{"compound": "bare Cu(100)", "system": "F atom (bonded to 2 Cu of the surface; F-surface Cu 2.05 to 2.10 Å; one of 2 alike) of reacted SF6 (split into F3S (with no bond to the surface) and 3 × F (on Cu)), coverage 0.99 per nm²", "method": "PBEsol ΔSCF on r2SCAN+rVV10 geometries", "remark": "its lab check passed, but had no case like this; other products may be lower", "F 1s core-level binding energy (CLBE, Fermi-level reference, aligned to one measured peak) [eV]": 683.64}
{"compound": "SiO2/Al0.25Ga0.75N structure with polar interfaces", "system": "added F atom (bonded to 1 Al at 1.67 Å; 0.8 Å into the amorphous SiO2 from the interface at the metal face (0001) of Al0.25Ga0.75N) at a Ga dangling bond (backed by three N) with added F (charge 0; at the interface at the metal face (0001) of Al0.25Ga0.75N) in a stack", "method": "PBEsol ΔSCF on HSE06 geometries", "remark": "atoms' shifts narrowly missed their lab check; one small model of the interface; the passivant doesn't stay bonded at the defect; the defect has rebonded away from its first site", "fluorine 1s core-electron binding energy (ref. Al0.25Ga0.75N VBM, single-line experimental calibration) [eV]": 682.72}
{"compound": "fluorinated monoclinic HfO2(-111) with a surface F density of 18.3 × 10¹⁴ cm⁻²", "system": "surface F atom (bonded to 2 Hf; 0.3 Å below the adsorbate-free surface's top heavy atom; one of 2 alike) beside intact adsorbed SiMe3(OMe), coverage 0.76 × 10¹⁴ cm⁻²", "method": "PBEsol ΔSCF on r2SCAN+rVV10 geometries", "remark": "its lab check passed, but had no case like this; the surface is metastable, as it has a lower form; a bond of the surface opens", "F 1s BE (vs. E_vac of the adsorbate-free surface, one-point calibration to experiment) [eV]": 692.26}
{"compound": "F/AlN(0001) at θ = 0.75 F per surface Al", "system": "surface F atom (bonded to Al; 0.1 Å below the adsorbate-free surface's top heavy atom; one of 2 alike) beside intact adsorbed CO, coverage 1.00 × 10¹⁴ cm⁻²", "method": "r2SCAN ΔSCF on r2SCAN+rVV10 geometries", "remark": "its lab check passed, but had no case like this; the slab has an unscreened polarization field; the slab's own field lowers the top's lines by roughly 0.55 eV against the substrate's; a bond of the surface opens", "F 1s BE (vs. E_vac of the adsorbate-free surface, one-point calibration to experiment) [eV]": 690.53}
{"compound": "4H-SiC(0001) with a full monolayer of hydrogen atop the surface silicon atoms", "system": "F atom (bonded to Si of the surface; accepting an H bond from F) of reacted F2 (split into F (on Si) and HF (with H from the slab, with no bond to the surface)), coverage 1.02 × 10¹⁴ cm⁻²", "method": "HSE06 ΔSCF on r2SCAN+rVV10 geometries", "remark": "other products may be lower", "F 1s BE (vs. E_vac of the adsorbate-free surface, one-point calibration to experiment) [eV]": 691.29}
{"compound": "SiO2 on (001)-oriented Si", "system": "added F atom (bonded to 1 Si at 1.58 Å; 3.0 Å into the amorphous SiO2 from the interface) at a regular Si-Si bond with added 2 F (charge 0; 1.1 Å into the amorphous SiO2 from the interface) in a stack", "method": "r2SCAN ΔSCF on HSE06 geometries", "remark": "atoms' shifts narrowly missed their lab check; one small model of the interface; atoms move off their sites", "F 1s BE (vs. Si VBM, calibrated to one measured peak) [eV]": 686.23}
{"compound": "Si(100)-(2×1):H,OH with one of each on every dimer and all OH along the same edge of the row", "system": "F atom (bonded to Ta; F-Ta 1.90 Å; one of 4 alike) of intact adsorbed TaF5, coverage 0.85 × 10¹⁴ cm⁻²", "method": "r2SCAN ΔSCF on r2SCAN+rVV10 geometries", "remark": "its lab check passed, but had no case like this; the surface is metastable, as it has a lower form", "F 1s BE (vs. E_vac of the adsorbate-free surface, one-point calibration to experiment) [eV]": 689.86}
{"compound": "HfO2 on (001)-oriented Ge", "system": "added F atom (bonded to 1 Ge at 1.82 Å and 1 Hf at 2.43 Å with an angle of 156°; 0.7 Å into the amorphous HfO2 from the interface) at a Ge dangling bond (backed by three Ge) with added F (charge 0; at the interface) in a stack", "method": "PBEsol ΔSCF on HSE06 geometries", "remark": "atoms' shifts narrowly missed their lab check; one small model of the interface", "F 1s BE (vs. Ge VBM, calibrated to one measured peak) [eV]": 685.06}
{"compound": "amorphous SiO2 with surface densities of 2.1 OSi(CH3)3 and 2.1 OH per nm²", "system": "F atom (in C2HF3O2; bonded to C; one of 3 alike) of reacted CF3COOH (turned into C3H4F3O2 (with CH3 from the slab, on Si)), coverage 0.69 × 10¹⁴ cm⁻²", "method": "PBEsol ΔSCF on r2SCAN+rVV10 geometries", "remark": "its lab check passed, but had no case like this; one small patch, and a learned potential made the glass; the surface is metastable, as it has a lower form; other products may be lower", "F 1s BE (vs. E_vac of the adsorbate-free surface, one-point calibration to experiment) [eV]": 692.90}
{"compound": "bare hexagonal La2O3(0001)", "system": "F atom (bonded to Mo, and to La of the surface) of intact adsorbed MoF6, coverage 0.83 per nm²", "method": "r2SCAN ΔSCF on r2SCAN+rVV10 geometries", "remark": "its lab check passed, but had no case like this; partly dissociated, with a bond stretched by over 18%; at best metastable, as a reacted form is lower; a bond of the surface opens; a little less sure, as it converged slowly", "F 1s BE (vs. E_vac of the adsorbate-free surface, one-point calibration to experiment) [eV]": 689.22}
{"compound": "HfO2/SiO2/Si(001) structure with nitridation of the SiO2 layer", "system": "added F atom (bonded to 1 Si at 1.60 Å; 0.9 Å into the amorphous SiO2 from the Si/SiO2 interface at the channel's lower face) at a Si dangling bond (backed by two Si and one O) with added F (charge 0; 0.2 Å into the amorphous SiO2 from the Si/SiO2 interface at the channel's lower face) in a stack", "method": "PBEsol ΔSCF on HSE06 geometries", "remark": "atoms' shifts narrowly missed their lab check; one small model of the interface", "F 1s BE (vs. Si VBM, calibrated to one measured peak) [eV]": 685.76}
{"compound": "fluorine-terminated anatase TiO2(101) (5.2 terminal F/nm², 5.2 bridging F/nm²)", "system": "surface F atom (bonded to Mo of the adsorbate; 0.4 Å above the adsorbate-free surface's top heavy atom) beside reacted MoO2Cl2 (turned into Cl2FMoO2 (with F from the slab, on F and Ti)), coverage 0.86 × 10¹⁴ cm⁻²", "method": "HSE06 ΔSCF on r2SCAN+rVV10 geometries", "remark": "its lab check passed, but had no case like this; other products may be lower", "F 1s BE (vs. E_vac of the adsorbate-free surface, one-point calibration to experiment) [eV]": 691.19}
{"compound": "GaN(10-10), with one F on each top Ga and one H on each top N", "system": "surface F atom (bonded to Hf of the adsorbate; accepting an H bond from N; 0.8 Å above the adsorbate-free surface's top heavy atom) beside reacted HfCl4 (turned into Cl4FHf (with F from the slab, on F and Ga)), coverage 1.01 × 10¹⁴ cm⁻²", "method": "r2SCAN ΔSCF on r2SCAN+rVV10 geometries", "remark": "its lab check passed, but had no case like this; other products may be lower", "F 1s BE (vs. E_vac of the adsorbate-free surface, one-point calibration to experiment) [eV]": 690.44}
{"compound": "bare (010) face of beta-Ga2O3", "system": "F atom (in C4F5; bonded to C; F-C 1.39 Å; one of 4 alike) of reacted hexafluorobutadiene (split into F (on Ga) and C4F5 (on Ga and O)), coverage 0.73 × 10¹⁴ cm⁻²", "method": "PBEsol ΔSCF on r2SCAN+rVV10 geometries", "remark": "its lab check passed, but had no case like this; the surface is metastable, as it has a lower form; other products may be lower", "F 1s BE (vs. E_vac of the adsorbate-free surface, one-point calibration to experiment) [eV]": 691.88}
{"compound": "clean rutile SnO2(110)", "system": "F atom (in C5HF6O2; bonded to C; one of 6 alike) of reacted hexafluoroacetylacetone (enol) (split into C5HF6O2 (on Sn) and H (on O)), coverage 0.78 × 10¹⁴ cm⁻²", "method": "PBEsol ΔSCF on r2SCAN+rVV10 geometries", "remark": "its lab check passed, but had no case like this; other products may be lower", "F 1s BE (vs. E_vac of the adsorbate-free surface, one-point calibration to experiment) [eV]": 693.55}
{"compound": "bare Ta(110) slab", "system": "F atom (in C4F2; bonded to C; F-C 1.35 Å) of reacted hexafluorobutadiene (split into 4 × F (on Ta) and C4F2 (on Ta)), coverage 0.81 × 10¹⁴ cm⁻²", "method": "RPBE ΔSCF on r2SCAN+rVV10 geometries", "remark": "its lab check passed, but had no case like this; other products may be lower", "F 1s core-level binding energy (CLBE, Fermi-level reference, aligned to one measured peak) [eV]": 685.91}
{"compound": "bare Co(0001) slab", "system": "F atom (bonded to Hf; one of 2 alike) of intact adsorbed HfF4, coverage 1.19 × 10¹⁴ cm⁻²", "method": "RPBE ΔSCF on r2SCAN+rVV10 geometries", "remark": "its lab check passed, but had no case like this", "F 1s core-level binding energy (CLBE, Fermi-level reference, aligned to one measured peak) [eV]": 684.53}
{"compound": "m-HfO2(001) on a-SiO2", "system": "added F atom (bonded to 2 Hf at 2.08 to 2.10 Å with an angle of 153°; 0.9 Å into the monoclinic HfO2 from the interface) at an O vacancy with added 2 F (charge 0; 0.1 Å into the amorphous SiO2 from the interface) in a stack", "method": "HSE06 ΔSCF", "remark": "atoms' shifts narrowly missed their lab check; one small model of the interface; atoms move off their sites", "core-level F 1s binding energy (from the valence band maximum of monoclinic HfO2, calibrated to one measured line) [eV]": 682.35}
{"compound": "a-HfO2/a-InGa3Zn2O8 stack", "system": "added F atom (bonded to 1 Hf at 1.99 Å; 1.1 Å into the amorphous InGa3Zn2O8 from the interface) at an O vacancy with added F (charge +1; 1.1 Å into the amorphous InGa3Zn2O8 from the interface) in a stack", "method": "r2SCAN ΔSCF on HSE06 geometries", "remark": "atoms' shifts narrowly missed their lab check; one small model of the interface; includes a wider rearrangement of the stack", "F 1s photoelectron binding energy E_b (from the a-InGa3Zn2O8 valence-band top, scale anchored to one experimental line) [eV]": 682.39}
{"compound": "single-layer MoS2 with an amorphous HfO2 overlayer", "system": "added F atom (bonded to 2 Hf at 2.07 to 2.18 Å with an angle of 100°; 1.0 Å into the amorphous HfO2 from the interface) at an O vacancy with added F (charge +1; 1.0 Å into the amorphous HfO2 from the interface) in a stack", "method": "PBEsol ΔSCF on HSE06+D3(BJ) geometries", "remark": "atoms' shifts narrowly missed their lab check; one small model of the interface", "F 1s binding energy referenced to the valence band maximum of monolayer MoS2, single-line calibrated [eV]": 684.22}
{"compound": "bare Ir(111) slab", "system": "F atom (bonded to Ir of the surface) of the adsorbed product of the step WF6 → WF5* + F*, coverage 0.98 × 10¹⁴ cm⁻²", "method": "RPBE ΔSCF on r2SCAN+rVV10 geometries", "remark": "its lab check passed, but had no case like this; the product may have lower forms", "F 1s core-level binding energy (CLBE, Fermi-level reference, aligned to one measured peak) [eV]": 681.87}
{"compound": "pristine am-InGaZnO4 surface", "system": "F atom (in a molecule with no bond to the surface; bonded to C; one of 8 alike) of intact adsorbed octafluorocyclobutane, coverage 0.86 × 10¹⁴ cm⁻²", "method": "PBEsol ΔSCF on r2SCAN+rVV10 geometries", "remark": "its lab check passed, but had no case like this; one small patch, and a learned potential made the glass", "F 1s BE (vs. E_vac of the adsorbate-free surface, one-point calibration to experiment) [eV]": 693.84}
{"compound": "hydroxylated (-111) face of monoclinic-phase ZrO2 bearing 4.5 bridging OH groups per square nanometer", "system": "F atom (bonded to W; one of 3 alike) of intact adsorbed WF6, coverage 0.75 × 10¹⁴ cm⁻²", "method": "PBEsol ΔSCF on r2SCAN+rVV10 geometries", "remark": "its lab check passed, but had no case like this; a bond of the surface opens; less sure, as electrons probably drifted into a level that the hole pulls down", "F 1s BE (vs. E_vac of the adsorbate-free surface, one-point calibration to experiment) [eV]": 689.90}
{"compound": "bare bixbyite Y2O3(111)", "system": "F atom (in F5Mo; bonded to Mo; F-Mo 1.86 Å) of reacted MoF6 (split into F5Mo (on O and Y) and F (on Y)), coverage 0.52 per nm²", "method": "r2SCAN ΔSCF on r2SCAN+rVV10 geometries", "remark": "its lab check passed, but had no case like this; other products may be lower; less sure, as electrons probably drifted into a level that the hole pulls down", "F 1s BE (vs. E_vac of the adsorbate-free surface, one-point calibration to experiment) [eV]": 689.65}
{"compound": "clean (100) surface of MgO", "system": "F atom (bonded to B) of intact adsorbed BF3, coverage 0.71 × 10¹⁴ cm⁻²", "method": "r2SCAN ΔSCF on r2SCAN+rVV10 geometries", "remark": "its lab check passed, but had no case like this", "F 1s BE (vs. E_vac of the adsorbate-free surface, one-point calibration to experiment) [eV]": 690.83}
{"compound": "monoclinic HfO2(001) between Ti3AlC(001) electrodes", "system": "added F atom (bonded to 5 Ti at 2.05 to 2.09 Å; 2.1 Å into the electrode from the electrode's outer plane) at F on C's site (2.1 Å into the electrode from the electrode's outer plane) in a stack", "method": "r2SCAN ΔSCF", "remark": "atoms' shifts narrowly missed their lab check; one small model of the interface; includes a wider rearrangement of the stack; the stack's own moments are left out", "F 1s core-electron binding energy (CEBE) from the Fermi level, with one-line calibration to experiment [eV]": 687.78}
{"compound": "bare W(110) slab", "system": "F atom (in F4W; bonded to W, and to W of the surface; F-W 1.98 Å, F-surface W 2.27 Å; one of 2 alike) of the adsorbed product of the step WF5* → WF4* + F* (earlier: WF6 dissociates at its bond to F), coverage 0.88 × 10¹⁴ cm⁻²", "method": "RPBE ΔSCF on r2SCAN+rVV10 geometries", "remark": "its lab check passed, but had no case like this; the product may have lower forms", "F 1s core-level binding energy (CLBE, Fermi-level reference, aligned to one measured peak) [eV]": 684.87}
{"compound": "TiN(111) with a complete NH monolayer at the would-be N positions", "system": "F atom (in ClF, which has no bond to the surface; bonded to Cl) of reacted ClF3 (split into ClF2 (on Ti) and F (on Ti)), coverage 1.08 × 10¹⁴ cm⁻²", "method": "RPBE ΔSCF on r2SCAN+rVV10 geometries", "remark": "its lab check passed, but had no case like this; an idealized termination; other products may be lower; a charge-transfer final state, so the main line may lie higher", "F 1s core-level binding energy (CLBE, Fermi-level reference, aligned to one measured peak) [eV]": 683.86}
{"compound": "bare amorphous Al2O3", "system": "F atom (bonded to W, and to Al of the surface; one of 2 alike) of intact adsorbed WF6, coverage 0.90 per nm²", "method": "PBEsol ΔSCF on r2SCAN+rVV10 geometries", "remark": "its lab check passed, but had no case like this; one small patch, and a learned potential made the glass; partly dissociated, with a bond stretched by over 18%; at best metastable, as a reacted form is lower", "F 1s BE (vs. E_vac of the adsorbate-free surface, one-point calibration to experiment) [eV]": 692.23}
{"compound": "pristine (10-10)-oriented slab of wurtzite-phase ZnO", "system": "F atom (in F4W; bonded to W, and to Zn of the surface) of the adsorbed product of the step WF5* → WF4* + F* (earlier: WF6 dissociates at its bond to F), coverage 0.75 × 10¹⁴ cm⁻²", "method": "PBEsol ΔSCF on r2SCAN+rVV10 geometries", "remark": "its lab check passed, but had no case like this; the product may have lower forms; less sure, as electrons probably drifted into a level that the hole pulls down", "F 1s BE (vs. E_vac of the adsorbate-free surface, one-point calibration to experiment) [eV]": 690.12}
{"compound": "single-layer MoS2 with an amorphous SiO2 overlayer", "system": "added F atom (bonded to 3 Mo at 2.17 to 2.21 Å; 1.9 Å into the monolayer MoS2 from the interface) at an S vacancy with added 2 F (charge +2; 1.2 Å into the monolayer MoS2 from the interface) in a stack", "method": "PBEsol ΔSCF on HSE06+D3(BJ) geometries", "remark": "atoms' shifts narrowly missed their lab check; one small model of the interface; a final state kept from drawing electrons into an empty level", "F 1s binding energy referenced to the valence band maximum of monolayer MoS2, single-line calibrated [eV]": 685.99}
{"compound": "single-layer WSe2 with an amorphous HfO2 overlayer", "system": "added F atom (bonded to 1 Hf at 1.92 Å; 0.1 Å into the monolayer WSe2 from the interface) at a Se vacancy with added 2 F (charge -1; spin moment 1 μB; 1.3 Å into the monolayer WSe2 from the interface) in a stack", "method": "PBEsol ΔSCF on HSE06+D3(BJ) geometries", "remark": "atoms' shifts narrowly missed their lab check; one small model of the interface; the mean of any spin-split line", "F 1s binding energy referenced to the valence band maximum of monolayer WSe2, single-line calibrated [eV]": 683.42}